First-principles data

crystal & symmetry & case & theory & remark & result \\
\hline
NaZnP & P4/nmm & Pm on Na's site & r2SCAN with HSE06 band edges & further charges may be stable & number of unpaired electrons outside 4f shells in charge state +2 0.00; number of unpaired electrons outside 4f shells in charge state +1 1; number of unpaired electrons outside 4f shells in charge state 0 2 \\
C$_{3}$H$_{4}$BN$_{2}$Cl$_{3}$ & P$\bar{1}$, No. 2 & hydrogen vacancy (VH), 2i site at (0.45, 0.73, 0.86) & HSE06 & further charges may be stable & transition level ε(+/0) measured from the VBM 2.25 eV; transition level ε(+/0) measured down from the CBM 3.44 eV; transition level ε(0/-) measured from the VBM 2.66 eV; transition level ε(0/-) measured down from the CBM 3.03 eV \\
polar orthorhombic HfO$_{2}$ & - & interstitial silver diffusion, 1+ charge state & RPA+ on r2SCAN's orbitals & this method missed its lab check & E$_{m}$ along [0 0 1] 1.29 eV \\
corundum (Al$_{2}$O$_{3}$) & - & carbon-vacancy pair (CAl–VAl) & HSE06 & v_Al(+3) can rearrange into a lower defect; the host may rearrange around v_Al(+3); v_Al can rearrange into a lower defect & E$_{bind}$ for Fermi level at the valence band maximum (isolated defects minus complex) -0.13 eV \\
WNiP2 & P63/mmc & (10-10) surface, ending in P over WNi & r2SCAN & - & P surface-atom displacement along the outward normal, referenced to the slab center 0.07 Å \\
ZnCdTeSe(2 0 $\bar{1}$) surface & Cc, No. 9 & CdSe-terminated, with ZnTe beneath, from the bulk band edges & HSE06 & - & conduction band minimum below the vacuum level 4.11 eV \\
monoclinic Bi$_{2}$O$_{3}$ & - & bismuth self-interstitial (Bi$_{\mathrm{i}}$) & r2SCAN with HSE06 band edges & - & number of unpaired spins in charge state +3 0.00; number of unpaired spins in charge state +2 1; number of unpaired spins in charge state +1 0.00; number of unpaired spins in charge state -1 0.00 \\
L10 NiCu & P4/mmm & dilute Nb solute & r2SCAN & it replaces Cu & ΔH$_{soln}$ (at solute saturation) -0.19 eV; relaxation volume ΔV$_{rel}$ 6.1 Å³ per solute atom \\
Pb0.733Rh0.267Se & Fm-3m & random alloy & HSE06 & The cell didn't keep the structure that is given, since its atoms moved up to 1.4 Å from their sites and it was strained by 7%, so its values are those of a distorted form & theoretical E$_{g}$ 0.55 eV \\
FeCo$_{2}$Si & Fm$\bar{3}$m, No. 225 & Bi in dilute solid solution & r2SCAN & it replaces Si; with a chemical potential of -1.23 eV for the replaced atom & ΔH$_{sol}$ (elemental solute reference) 3.21 eV \\
SnCu$_{3}$(1 1 2) surface & I4/mmm, No. 139 & SnCu3-terminated, with SnCu3 beneath & r2SCAN & - & Cu surface-atom displacement along the outward normal, referenced to the slab center -0.08 Å; Sn surface-atom displacement along the outward normal, referenced to the slab center 0.27 Å \\
NiCrAs$_{2}$(1 1 0) surface & Pnnm, No. 58 & As-terminated, with 2 Ni beneath & r2SCAN & - & work function Φ 5.30 eV \\
dolerophanite (Cu$_{2}$O$_{5}$S) & - & (1 1 $\bar{1}$) surface plane, terminated by a half-occupied layer of Cu, with O, O, S and CuO$_{2}$ beneath & r2SCAN & - & Cu surface-atom displacement along the outward normal, referenced to the slab center -0.59 Å \\
Cu3SbSe3 & Pnma & neutral Cu vacancy, site 4c at 0.21 0.25 0.05, Cu-rich & r2SCAN & - & E$_{form}$ -0.29 eV \\
Zn$_{3}$AgSr$_{4}$(0 0 1) surface & Pmm2, No. 25 & Sr-terminated, with Zn and Ag beneath & r2SCAN & - & work function Φ 2.48 eV \\
Ti2Ni2AlBi & I-42d & Al vacancy & r2SCAN with HSE06 band edges & - & transition level ε(3+/2+) measured from the VBM 0.22 eV; transition level ε(3+/2+) measured down from the CBM 0.44 eV; transition level ε(2+/+) measured from the VBM 0.30 eV; transition level ε(2+/+) measured down from the CBM 0.36 eV; transition level ε(+/0) measured from the VBM 0.40 eV; transition level ε(+/0) measured down from the CBM 0.26 eV \\